First-principles data

We ran optB88-vdW//rev-vdW-DF2 on an adlayer of atomic H on Co(0001) (0.85 nm² cell) (remark: not checked against measurements) and found that its average formation energy per adsorbate at a coverage of 16.5 nm⁻², relative to gas-phase H2 is -0.42 eV, its average formation energy per adsorbate at a coverage of 18.8 nm⁻², relative to gas-phase H2 is -0.42 eV, its average formation energy per adsorbate at a coverage of 21.2 nm⁻², relative to gas-phase H2 is -0.33 eV and its average formation energy per adsorbate at a coverage of 23.5 nm⁻², relative to gas-phase H2 is -0.26 eV.

When the gas-phase reaction AlBr3 + H2O → AlBr2(OH) + HBr is calculated with PBE0-D3(BJ), the imaginary frequency of the transition state (absolute value) is 109 cm-1, the interatomic distance between oxygen and hydrogen in the transition state, for the bond that breaks is 1.970 Å, the interatomic distance between aluminum and bromine in the transition state, for the bond that breaks is 2.683 Å, the interatomic distance between bromine and hydrogen in the transition state, for the bond that forms is 1.448 Å and the interatomic distance between aluminum and oxygen in the transition state, for the bond that forms is 1.718 Å.

We ran RPBE on threefold-coordinated Ge atom bonded to two Ge and one O, close to the HfO2/Ge(001) interface (0.4 Å into the Ge from interface 2, the lower (001) face of Ge against HfO2, total charge 0, reaction: Ge• + H2 → Ge-H + H) (remark: one path at one site in one model; the released atom ends up bonded, not free; not checked against measurements) and found that its reaction energy for infinitely separated reactants and products is 1.91 eV.

When the (N_O–H_i) defect complex in sapphire (Al2O3) (charge +1, C1 symmetry, atom: the defect's N, with 1 H and 4 Al as neighbours) is calculated with DFT-r2SCAN, the Einstein frequency along the stiffest axis (all other atoms fixed) is 893 cm-1, the middle principal Einstein frequency of the atom with the rest of the lattice held fixed is 639 cm-1 and the lowest vibrational wavenumber from the single-atom partial Hessian (all other atoms frozen) is 464 cm-1.

When H-covered Al(111) at a coverage of 21.8 H atoms/nm², starting from the clean surface (0.83 nm² cell) is calculated with r2SCAN+rVV10 (remark: a rebuilt layer, which a real surface needn't reach; from a provisional projection), the average back-bond ICOHP to Al before surface modification (bonds that stay intact, surface Al that receives 1 added H) is -1.95 eV and the ⟨ICOHP⟩ of intact Al–Al backbonds, after modification, surface Al with 1 added H is -1.90 eV.

When the reaction Hf(NMe2)4 → Hf(NMe2)3* + NMe2* (Hf(NMe2)4 = tetrakis(dimethylamido)hafnium) at a full inhibitor layer of ethanol (bound by EtOH → C2H5O* + ½ H2; 5.9 per nm²), less one molecule per cell, on bare Mo(110) (1.54 nm² cell) is calculated with optB88-vdW//r2SCAN+rVV10 (remark: not checked against measurements; the inhibitors move aside, over an unknown barrier; the reference layer relaxed to a lower form), the energy of the transition state with respect to the separated reactants is 2.02 eV, the surface reaction barrier starting from the adsorbed state is 2.86 eV and the transition-state destabilization by the inhibitor (positive if raised), inhibited minus uninhibited surface at their respective best sites is 4.78 eV.

When the reaction [Ti(OH)4(H2O)2] + CH3O3S⁻ + H⁺ ⇌ [Ti(CH3O3S)(OH)3(H2O)2] + H2O in aqueous solution (ligand, in any protonation state: methanesulfonate) is calculated with PBE0-D3(BJ)/SMD//B3LYP-D4 with no outer waters and a literature proton hydration energy (remark: not checked against measurements, and ωB97M-V/SMD's mean absolute error on binding constants is 8.1 log units), the logarithmic equilibrium constant log K at 25 °C is 7.5.

When tricarbonyl(trimethylenemethane)ruthenium adsorbed on a full inhibitor layer of acetic acid (bound by AcOH + OH* → C2H3O2* + H2O; 3.8 per nm²) on disordered RuO2 layer on Ru(0001), with 3.8 OH per nm² (a model of ruthenium's native oxide) (1.57 nm² cell) is calculated with transition-state theory on rev-vdW-DF2//r2SCAN+rVV10 (remark: not checked against measurements; its electronic state is in doubt; one patch of a glass that a learned potential made; with estimated vibrations), the Arrhenius activation energy for molecular desorption (250 °C) is 0.62 eV, the log10 of the first-order rate constant for molecular desorption in s⁻¹ at 150 °C is 10.1, the log10 of the first-order rate constant for molecular desorption in s⁻¹ at 250 °C is 11.6 and the log10 of the first-order rate constant for molecular desorption in s⁻¹ at 350 °C is 12.5.

We ran DFT-r2SCAN on an O atom (bonded to 4 Zn at 1.90 to 2.05 Å) in amorphous In-Ga-Zn oxide (In:Ga:Zn = 1:1:2) (defect-free, quenched sample 5) (remark: such values missed their lab check; a learned potential made the glass) and found that its ¹⁷O NMR quadrupolar coupling parameter C_Q is -0.83 MHz and its electric field gradient asymmetry parameter is 0.63.

We ran r2SCAN with HSE06 band edges on an Al_i center in ordered Hf0.5Zr0.5O2 (space group Cmmm, No. 65) (with the pure elements as reservoirs) (remark: a lower state may be missing; not checked against measurements) and found that its ΔH_f (E_F = E_VBM + E_g/2) is -2.73 eV and its thermodynamically stable charge state at E_F = E_VBM + E_g/2 is 3 e.

We ran transition-state theory on r2SCAN+rVV10 on the etch step O2(g) → O (on 1 Ir) + O (on 3 Ir) (O2 breaking its O-O bond) on clean (111) surface of iridium (1.02 nm² cell) (remark: not checked against measurements) and found that its log10 of the rate constant (s⁻¹) from the adsorbed state at 25 °C is 11.0 and its log10 of the rate constant (s⁻¹) from the adsorbed state at 250 °C is 11.9.

When the Ni(CH2CHCH2)/NiAl(110) adsorption system (Al/Ni-terminated, 12.8 Al/nm² preadsorbed) (0.94 nm² cell) is calculated with rev-vdW-DF2, the minimum adsorbate–surface Ni–Al distance is 2.49 Å, the minimum adsorbate–surface C–Al distance is 2.04 Å, the Ni-C bond length of the adsorbed species is 2.23 Å, the longest C–H bond in the adsorbed species is 1.10 Å and the longest C-C bond length in the adsorbate is 1.45 Å.

We ran scalar-relativistic r2SCAN on the Si–Sc pair (neutral atoms, isolated) (lowest electronic state found, relative to the separate atoms) (remark: not checked against measurements) and found that its interatomic potential at 1.6 Å is 3.978 eV, its interatomic potential at 1.8 Å is 0.228 eV, its interatomic potential at 2 Å is -1.423 eV and its interatomic potential at 2.2 Å is -2.061 eV.

When HfO2 in the tetragonal P42/nmc phase with 6.25% aluminum and 6.25% tantalum substitution on the cation sublattice (stress-free, one quasi-random Hf28Al2Ta2O64 cell) is calculated with r2SCAN+rVV10 (remark: not checked against measurements; the tetragonal cell is distorted, and is tetragonal only on average), the min(a_pc, b_pc, c_pc) is 5.026 Å, the intermediate pseudo-cubic cell parameter is 5.063 Å and the longest edge of the pseudocubic cell is 5.221 Å.

When N occupying the oxygen site in underdense a-InGaZnO4 (ρ = 5.53 g cm⁻³) (at an O site originally bonded to Ga at 1.87 Å, In at 2.11 Å, In at 2.24 Å, In at 2.42 Å) is calculated with HISS (remark: a learned potential made the glass; not checked against measurements, and a related check on crystals missed; one site in one model; includes a lasting rearrangement of the glass), the E_c − ε(+/-) is 1.10 eV and the ε(+/-) − E_v is 2.20 eV.

When Ti on Ga's site in β-Ga2O3 (space group C2/m) (in its lowest form at each charge) is calculated with DD-r2SCAN (remark: the supercell may bias an open shell's anisotropy; not checked against measurements), the slope of the defect formation energy versus biaxial strain in the (001) plane (tensile positive) for charge state 0 is -73 meV/% and the strain coefficient of the formation energy for uniaxial stress along [100], tension positive, charge state q = 0 is -6 meV/%.

When a C atom (bonded to 3 C and Ru; one of 3 alike) of intact adsorbed (2,4-dimethylpentadienyl)(ethylcyclopentadienyl)ruthenium on HfO2(-111) (monoclinic, hydroxylated, 2.3 terminal OH nm⁻² + 2.3 bridging OH nm⁻²) (coverage 0.76 per nm²) is calculated with r2SCAN ΔSCF on r2SCAN+rVV10 geometries (remark: its lab check passed, but had no case like this), the carbon 1s ionisation energy referred to the adsorbate-free surface's vacuum level after calibration against a single measured line is 290.19 eV.

When the reaction [C4H10O3P]H* + Ru(EtCp)2 → [C4H10O3P]Ru(EtCp)* + EtCpH (Ru(EtCp)2 = bis(ethylcyclopentadienyl)ruthenium) at a full inhibitor layer of butylphosphonic acid (bound by BuPO3H2 + OH* → PC4H10O3* + H2O; 4.5 per nm²) on hydroxylated monoclinic ZrO2(-111) with 4.5 bridging OH nm⁻² (1.33 nm² cell) is calculated with r2SCAN+rVV10 (remark: the reference layer relaxed to a lower form), the r‡(H–C) for the reacting atoms is 1.37 Å, the r‡(Ru–O) for the reacting atoms is 2.33 Å, the r‡(O–H) for the reacting atoms is 1.22 Å, the reacting Ru-C distance at the transition state, shortest of 5 is 2.20 Å and the reacting Ru-C distance at the transition state, longest of 5 is 2.85 Å.

When the reaction Hf-O-H* + InMe3 → Hf-O-InMe2* + CH4 (next cycle's ligand exchange; following O-H* + HfCl4 → O-HfCl3* + HCl and then O-HfCl3* + H2O → O-HfCl2(OH)* + HCl and then O-HfCl2(OH)* + H2O → O-HfCl(OH)2* + HCl and then O-HfCl(OH)2* + H2O → O-Hf(OH)3* + HCl; the grafted Hf is bonded to one O and one OH of the surface) on low-cristobalite SiO2(101) with 4.9 single silanol groups per square nanometre (1.63 nm² cell) is calculated with r2SCAN+rVV10 (remark: this method missed its lab check on barriers), the barrier height referenced to the adsorbed state is 0.63 eV, the E_TS − E(separated reactants) is -0.32 eV, the reverse barrier from the adsorbed products is 1.40 eV and the overall barrier height, largest energy difference between any state and a later, higher one, counting desorption is 0.63 eV.

When NH2 adsorbed on Pt(111) (1.29 nm² cell) is calculated with rev-vdW-DF2, the φ (coverage 6.2 nm⁻²) is 3.24 eV, the mean atoms-in-molecules (Bader) net charge per adsorbate at 6.2 per square nanometre is -0.22 e, the φ (coverage 9.3 nm⁻²) is 3.89 eV, the mean atoms-in-molecules (Bader) net charge per adsorbate at 9.3 per square nanometre is -0.23 e, the φ (coverage 10.9 nm⁻²) is 4.04 eV and the mean atoms-in-molecules (Bader) net charge per adsorbate at 10.9 per square nanometre is -0.23 e.

When an In atom (neighbours O at 2.05, 2.13, 2.17, 2.17 and 2.33 Å; nearest metal Ga at 2.99 Å; 4.63 Å from the defect) at an O vacancy holding one H (charge 0; as H on metal; the missing O was bonded to 3 In and 1 Ga; nearest metals Ga at 1.8 Å, In at 2.4 Å, In at 2.5 Å, In at 2.6 Å and Ga at 3.4 Å) in In-Ga-Zn oxide (amorphous, 2:1:2 metal atomic ratio) is calculated with HSE06 on r2SCAN geometries (remark: a learned potential made the glass; it may ionize in a larger cell; this form is never the stable one in HSE06), the s-orbital spin population in the atom's PAW sphere is 0.006 electrons, the α minus β p-electron population in the atom's PAW sphere is 0.000 electrons and the d contribution to the atomic spin moment inside the PAW sphere is 0.000 electrons.

When SrAg2Ge2 (space group I4/mmm, No. 139) (r2SCAN structure) is calculated with r2SCAN + Boltzmann transport with a constant mean free path (remark: this method missed its lab check; the bands' parts of the mean Hall coefficient nearly cancel, so unequal scattering could change even its sign), the 295 K Hall concentration (unsigned, from the mean Hall coefficient) is 72.6 ×10²² cm⁻³ and the Hall mobility at 295 K normalized to a 1 nm mean free path is 0.0541 cm²/(V s).

We ran r2SCAN+rVV10 in VASP on CF4 adsorption on hydroxylated hexagonal La2O3(0001), OH coverage 10.0 nm⁻² (coverage 0.83 per nm², intact) (remark: not checked against measurements; one of several forms of this termination; the surface is metastable, as it has a lower form) and found that its E_ads (negative for stable adsorption) is -0.30 eV.

We ran PBEsol on rescaled r2SCAN geometries on a free-standing 0.62 nm thick (111) film of Cu (space group Fm-3m) (3 atomic layers, with 9 N atoms/nm² adsorbed in an ordered layer on the top face, 300 K, current along [10-1]) (remark: not checked against measurements) and found that its ballistic Landauer conductance per unit width at μ − E_F = -0.2 eV is 5.34 G₀/nm, its ballistic Landauer conductance per unit width at μ − E_F = -0.1 eV is 5.62 G₀/nm, its ballistic Landauer conductance per unit width at μ − E_F = +0.1 eV is 4.94 G₀/nm and its ballistic Landauer conductance per unit width at μ − E_F = +0.2 eV is 4.06 G₀/nm.